Calculated properties

Formula	Symmetry	Method	Result
S8SbZr3	R-3m	r²SCAN+rVV10	mean Bader atomic volume of zirconium 12.4 Å^3; mean Bader atomic volume of antimony 16.3 Å^3; mean Bader atomic volume of sulfur 28.7 Å^3
Ge3Y5	P63/mcm	r²SCAN	real permittivity ε′ at 633 nm 6.4; imaginary part of the dielectric function at 633 nm 17